First-principles data

- orthorhombic V2F (space group Fmmm), lattice parameters set to Ta2F values: DFT-PBEsol lowest optical phonon frequency at Γ (imaginary shown as negative) 112.5 cm^-1
- rhombohedral ScBiRu2O6 (space group R3): PBE+U electronic DOS in a window of about ±0.2 eV centered on the Fermi energy 0.587 states/eV per atom, near-EF spin polarization -46.14 %, largest atomic spin magnetic moment 0.684 Bohr magnetons